r²SCAN predicts that NaInSi2O6 (C2/c) has an εs of 7.3.
r²SCAN+SOC gives PbSe (P63mc) (remark: The undoped crystal's own electrons and holes change the coefficient by 10 μV/K or more up to 10¹⁸ per cm³ at 300 K, up to 10¹⁹ at 600 K and up to 10²⁰ at 900 K, and the second set's often at heavier doping and lower temperature too. Those values, of which some even have their sign reversed, hang on the gap, and on giving electrons and holes the same relaxation time. r2SCAN usually makes a gap too narrow. HSE06 gives these bands a gap of 0.11 eV) an undoped a-axis Seebeck coefficient at 300 K of 30 uV/K, an undoped a-axis Seebeck coefficient at 600 K of -34 uV/K, an undoped a-axis Seebeck coefficient at 900 K of -51 uV/K, a c-axis Seebeck coefficient αc (undoped, T = 300 K) of 1 uV/K, a c-axis Seebeck coefficient αc (undoped, T = 600 K) of -26 uV/K and a c-axis Seebeck coefficient αc (undoped, T = 900 K) of -25 uV/K.